{"compound": "CaZn2F6", "space_group": "P-31m", "method": "r2SCAN, harmonic", "single-axis r.m.s. atomic displacement √⟨u²⟩ of F at T = 298 K (r2SCAN meta-GGA) [angstrom]": 0.115}